- H⁻ + Al(NiPr2)⁺ ion-pair channel of gas-phase AlH(NiPr2) under electron impact: r2SCAN-D4//ωB97X-D3(BJ) (remark: not checked against measurements) thermochemical threshold at 0 K 8.42 eV
- amorphous SiC:H with a hydrogen content of 42 at.% (simulation cell Si40C44H60), reaction Si-Si + H2O → Si-OH + H-Si of one molecule with one Si-Si bond, 3 typical bonds, averaged: PBE0-D3(BJ) on r2SCAN+rVV10 geometries (remark: barely checked against measurements; the glass is a bond-switching model; probably about 0.2 eV too low, to judge by coupled cluster on molecules; many such bonds gave no path) relative TS energy ΔETS (w.r.t. the gas-phase reactant and guest-free glass) 2.68 eV, transition-state energy above the molecule's lowest state beside the bond 2.92 eV
- the reaction Al(Me-amd)I* → Al(Me-amd)* + I* on Al/Ir-terminated IrAl(110), Me-amd: N,N'-dimethylacetamidinate: harmonic transition-state theory on r2SCAN+rVV10//rev-vdW-DF2 (remark: the same calculation in rev-vdW-DF2 missed its lab check on barriers) log10(kf/s⁻¹) at 200 °C 11.4, log10(kf/s⁻¹) at 300 °C 11.6, log10(kf/s⁻¹) at 400 °C 11.7, base-10 logarithm of the per-site reverse rate constant in s⁻¹ at 300 °C and unit coverages 7.9
- Ta2O5 glass, reaction Ta-O + HF → Ta-F + H-O of one molecule with one Ta-O bond, reaction at the bond whose TS lies lowest of those examined: r2SCAN on r2SCAN+rVV10 geometries (remark: barely checked against measurements; a learned potential made the glass; probably about 0.2 eV too low, to judge by coupled cluster on molecules; the search is unsure in glasses with a metal; the molecule may have easier ways to react; the attacked bond doesn't fully break; includes the molecule's move from another atom, where it may react more easily) transition-state energy above the molecule's lowest state beside the bond 0.02 eV
- AsH2⁺ formation from an isolated As2H4 molecule (e⁻ + As2H4 → AsH2 + AsH2⁺ + 2e⁻), parent molecule: diarsane: CCSD(T)//ωB97X-D3(BJ) thermochemical threshold at 0 K 11.32 eV
- wurtzite AlN alloyed with Sc at 27.1% of the cation sites, (0001) growth plane, +1% biaxial strain, one quasi-random Al35Sc13N48 simulation cell, free of domain walls: DFT (PBEsol) (remark: not checked against measurements) elastic constant C11 299 GPa, elastic constant C12 139 GPa, elastic constant C13 128 GPa, elastic constant C33 191 GPa, elastic constant C44 104 GPa
- pristine (100) surface of TiN, reaction aniline → NHPh* + H* (by N-H scission, with the H going to the surface's N), simulation cell cross-section 1.16 nm²: r2SCAN+rVV10 transition-state Bader charge of the reacting Ti atom 1.88 e, transition-state Bader charge of the reacting H atom 0.48 e
- α-Al2O3 [R-3c], C on Al's site next to C on O's site, charge +3, C1 symmetry: RPBE at r2SCAN's lattice (remark: the structure may be metastable in r2SCAN) mean C–O distance over 2 neighbors of the defect C with the shorter nearest-O distance 1.399 Å, average distance to 2 neighbouring O atoms from the defect C whose closest O is further away 1.497 Å
- gaseous GaMe2(NSi2H6), name: (disilylamido)dimethylgallium: ωB97X-D3(BJ) zero-point energy 3.531 eV
- a-InGaZnO4 (cooling rate 270 K/ps), O atom (bonded to 1 In, 1 Ga and 2 Zn at 1.91 to 2.18 Å), quenched, defect-free, sample ID 7: HSE06 on r2SCAN geometries (remark: such values missed their lab check; a learned potential made the glass) ¹⁷O NMR quadrupolar coupling parameter C_Q 2.23 MHz
- Ge(100)-(2×1), with one H on each dimer atom, reaction Ge-H* + BuSH → Ge-SBu* + H2 (BuSH = butanethiol), 1.28 nm² cell, gas at 10 Pa: transition-state theory on r2SCAN+rVV10 (remark: not checked against measurements) log10(ν_des / s⁻¹) of the gaseous product at 250 °C 12.5, lg(k_des/s⁻¹) for gaseous product desorption, T = 250 °C 12.9
- gas-phase reaction HfMeCl3 → HfMeCl2 + Cl: a collision-limit estimate on CCSD(T)//PBE0-D3(BJ) (remark: not checked against measurements) maximum possible log10 k∞ at 200 °C, k∞ in s⁻¹ -39.8, maximum possible log10 k∞ at 300 °C, k∞ in s⁻¹ -29.8, maximum possible log10 k∞ at 400 °C, k∞ in s⁻¹ -22.8
- wurtzite-type AlN with zinc substituted on 8.33% and tin on 8.33% of the cation sites, zero pressure, one Al40Zn4Sn4N48 SQS: r2SCAN+rVV10 (remark: this method missed its lab check) thickness-mode electromechanical coupling coefficient kt² 7.1 %
- an 8-layer stack of MoSe2 in AbA BcB CaC AbA BcB CaC AbA BcB stacking, sites lettered from the bottom, anions in capitals: optB86b-vdW (remark: not checked against measurements) valence band maximum with respect to the top-surface vacuum level -5.267 eV, conduction band edge Ec relative to the vacuum level on the upper side -4.533 eV
- monoclinic (P21/c) HfO2, clamped to the polar phase's (011) plane at 0% biaxial strain, in its own lowest orientation: DFT-LDA (remark: not checked against measurements) mean static relative permittivity at constant strain 21.8, static permittivity normal to the film (at fixed strain, with its long axis at about 45° to the film's normal, its twofold axis in the film's plane and the normal within its acute angle) 18.2, average high-frequency dielectric constant ε∞ 4.98, minimum principal value of the static relative permittivity tensor at fixed strain 15.7, middle principal static relative permittivity at fixed strain 22.9, largest principal static relative permittivity ε^S 26.9
- H/Si(100)-(2×1) with H-Si-Si-H dimers, etch step (*O)(*Si)(*SiH)SiH + F2(g) → (*O)(*SiH)SiHF + *SiF (F2 breaking the Si-Si back bond; O inserted in one of its back bonds), supercell cross-section 1.18 nm²: r2SCAN+rVV10 (remark: its k-points omit Γ, so the gap may be too wide) calculated thin-slab bandgap (before the etch step, surface states included) 1.86 eV, calculated thin-slab E_gap incl. surface states after reaction and desorption of any volatile product 1.85 eV
- one Si atom on free-standing monolayer h-BN with a single N vacancy, the relaxed defect's two sides differ, and one is called the upper, at the transition state for passing through: r2SCAN+rVV10 largest harmonic wavenumber from the guest-only partial Hessian (sheet frozen) 696 cm-1, harmonic wavenumber ν̃ of the 2nd highest guest mode (rigid membrane) 695 cm-1, harmonic wavenumber of the guest with the sheet held still (3rd highest mode, negative if imaginary) -104 cm-1
- LaOsGe3 [I4mm], r2SCAN structure: PBEsol + Boltzmann transport with a constant mean free path (remark: the same calculation in r2SCAN missed its lab check) ordinary low-field Hall coefficient RH for B ∥ a at 295 K (negative for electrons) 0.124 ×10⁻¹⁰ m³/C, 295 K low-field ordinary Hall coefficient (B along c, electrons negative, holes positive) 1.66 ×10⁻¹⁰ m³/C, low-field ordinary Hall constant at 295 K, averaged over field directions (positive if hole-like) 0.635 ×10⁻¹⁰ m³/C
- aqueous species Cu(C2H7NO)2⁺, linear, singlet, ligand bound by 2 amine N, protonated at alcohol O ×2; ligand, in any protonation state: ethanolamine: ωB97M-V/SMD//B3LYP-D4 with no outer waters lowest Wiberg bond order from Cu to the ligand's amine N 0.26, highest Wiberg bond order from Cu to the ligand's amine N 0.27
- aqueous cleavage of the Si-Si bond of SiH2(OH)-SiH2BH3⁻ (a cluster model of boron-doped silicon) by F⁻, microsolvated by 3 extra waters, 1 mol/L etchant, associative route: ωB97M-V/C-PCM//B3LYP-D4 (remark: this method missed its lab check; the change with temperature is unreliable; continuum solvation is poor at so high a charge) log10(k_Eyring/s⁻¹) per bond at 80 °C with 1 mol/L etchant -6.7
- YAG (Al5Y3O12), Ru_Y center, using elemental reference phases for the atomic chemical potentials: hybrid DFT (HSE06) (remark: a hybrid suits this metal reservoir poorly; not checked against measurements) charge-state -2 formation energy (EF at the VB maximum) 18.09 eV, charge-state -3 formation energy (EF at the VB maximum) 24.18 eV
- gas-phase dissociative electron attachment e⁻ + Ga(acac)3 → Ga(acac)2⁻ (rearranged) + acac, acac: acetylacetonato: ωB97M-V//ωB97X-D3(BJ) (remark: not checked against measurements) thermochemical threshold at 0 K 2.30 eV
- ordered Hf0.5Zr0.5O2 [P21], As_O center, ordered alloy, Wyckoff position 2a, neighbors: 2 Zr + 1 Hf + 1 O, mean distance 2.21 Å: DD-RSH-CAM d_min(As–O), q = +1 1.87 Å, off-centre displacement of the As atom at charge +1 0.74 Å, d_min(As–Zr), q = -1 2.43 Å, off-centre displacement of the As atom at charge -1 0.62 Å
- the gas-phase reaction HfCl4(PH3) → HfCl4 + PH3: a collision-limit estimate on PBE0-D3(BJ) (remark: not checked against measurements) maximum possible log10 k∞ at 200 °C, k∞ in s⁻¹ 11.9, maximum possible log10 k∞ at 300 °C, k∞ in s⁻¹ 12.8
- IrF dissociation step (IrF(a) → Ir(a) + F(a)) on Ir(211) with an existing oxygen adlayer of 11.0 atoms/nm², cell cross-section 1.09 nm^2: optB88-vdW//rev-vdW-DF2 (remark: the same calculation in rev-vdW-DF2 missed its lab check on clean surfaces' barriers; the layer rearranges into a higher form than its reference, and a lower one may exist; the barrier may be too high, as the path starts above the reactants' lowest state; the search may have missed a lower arrangement of the layer) energy barrier for the surface reaction from the adsorbed initial state 0.42 eV
- gaseous Co(allyl)(CO)2, name: (allyl)dicarbonylcobalt: ωB97M-V//ωB97X-D3(BJ) weight of Co-centered 3d orbitals in the vertical-ionization hole orbital 89 %, weight of Co-centered 4s orbitals in the vertical-ionization hole orbital 8 %, root-mean-square orbital radius r_rms of the electron removed by vertical ionization 0.9 Å
- Al [Fm-3m], S_i center: LAK + defect scattering theory dilute-limit defect resistivity per at.% 4.81 μΩ cm per at.%
- gaseous (tert-butyl)arsine (AsH2(tBu)), As atom (bonded to 2 H and C), isolated molecular species: HSE06 ΔSCF on r2SCAN+rVV10 geometries (remark: its lab check passed, but lacked some of these elements) shift in As 3d5/2 core ionisation energy relative to arsenic attached to 3 H in AsH3 gas -0.99 eV
- a regular B-N bond near the interface of h-BN on monolayer MoS2, 1.8 Å into the h-BN from interface 1, total charge 0, reaction: among the atoms of B-N + H2, a step that breaks H-H and forms B-H and N-H: r2SCAN+rVV10 (remark: one path at one site in one model; an end point may not be fully relaxed; may include a change elsewhere in the stack; not checked against measurements) energy of the initial state with respect to the neutral site plus free H2 0.86 eV, EFS relative to neutral site + H2(g) 2.11 eV
- non-crystalline In–Ga–Zn oxide with [In]:[Ga]:[Zn] = 2:1:1, O atom (bonded to 3 In and 1 Zn; 3.87 Å from the defect) at an O vacancy holding two H (charge +2; as one H on metal and a hydroxyl; the missing O was bonded to 1 In, 1 Ga and 2 Zn; nearest metals In at 1.8 Å, Zn at 2.0 Å, Zn at 2.2 Å, Ga at 2.4 Å and Zn at 3.6 Å): HSE06 on r2SCAN geometries (remark: such values missed their lab check; a learned potential made the glass) ¹⁷O NMR quadrupolar coupling parameter C_Q -3.41 MHz
- F atom elimination from NbO2F upon gas-phase electron capture to leave the NbO2⁻ anion: r2SCAN-D4//ωB97X-D3(BJ) (remark: not checked against measurements) thermochemical threshold at 0 K 4.42 eV
- silicon–chlorine bond cleavage by HF in aqueous media on a halogen-etched silicon surface modeled as a SiH(SiH3)2–Cl cluster, microsolvated by 3 extra waters, 1 mol/L etchant, associative route: ωB97M-V/C-PCM//B3LYP-D4 (remark: this method missed its lab check) Gibbs free energy of the reactant complex relative to the separated reactants at 25 °C 28.3 kJ mol⁻¹, Gibbs activation energy ΔG‡ of TS1 measured from the separate reactants (2 H transfers with formation of the Si-F bond, 25 °C) 36.8 kJ mol⁻¹, Gibbs free energy change for forming the intermediate adduct from the separated reactants at 25 °C 12.4 kJ mol⁻¹, ΔGPC relative to isolated reactants (T = 25 °C) 2.6 kJ mol⁻¹